Computed values

With r2SCAN meta-GGA, we obtain for GaMg₆Rh₅ (space group Immm, No. 71) a worst-axis ρ0λ of 23.7 ×10⁻¹⁶ Ω m².
Calculations on AlIrO₆Pt (space group P3̄1c, No. 163) with r2SCAN meta-GGA yield a magnetisation μ0M of 0.26 T and a spin polarization P at the Fermi energy of -94 %.